We ran transition-state theory on rev-vdW-DF2//r2SCAN+rVV10 on tetrakis(dimethylamido)hafnium adsorbed on a full inhibitor layer of trimethoxy(propyl)silane (bound by Si(nPr)(OMe)3 → SiC5H13O2* + CH3O*; 1.7 per nm²), less one molecule per cell, on bare TiN(100) (1.78 nm² cell, gas at 10 Pa) (remark: not checked against measurements; its electronic state is in doubt; with estimated vibrations) and found that its base-10 logarithm of the equilibrium fractional coverage of the intact adsorbate at 250 °C, without reactions is -7.5.
When the gas-phase dissociation TeH(OSiMe3) → TeH + OSiMe3 is calculated with r2SCAN-D4//ωB97X-D3(BJ) (remark: not checked against measurements), the bond strength (BDE, 0 K) is 2.45 eV.
We ran DFT-HSE06 on an O vacancy near the Si(001)/SiO2 boundary (model no. 3) (layer: amorphous SiO2, distance from interface 1: 5.6 Å, bonded atoms: 2 Si) (remark: one site in one model) and found that its integrated spin density in charge state 0 is 0.00 μB and its R_min(Si-Si) across the vacancy (charge 0) is 2.53 Å.
We ran BEEF-vdW on rescaled rev-vdW-DF2 geometries on Zn in place of one Rh atom 2.2 Å below the stepped Rh(211) surface (remark: the same calculation in rev-vdW-DF2 missed its lab check on pure metals) and found that its substitution energy E_sub (Zn on the Rh site, elemental solid reference states) is -0.76 eV and its seg. energy (ref. like site at depth 4.5 Å, negative favors this site) is -0.35 eV.